DFT results

TaOsSi [Pnma]
functional: r²SCAN
heat of formation: -0.61 eV per atom